Simulation summary

When a Sr_i^{0} center in SrPtAl2Si (space group I4mm, No. 107) (25-atom cell, from the pure elements) is calculated with PET-OMat-S (machine-learned potential), the formation energy E_f is 4.8 eV.
When ScIn2N3 (space group P3m1, No. 156) is calculated with AM05 (remark: doubtful: it includes the strain energy of another functional's geometry), the formation enthalpy is -0.6 eV per atom.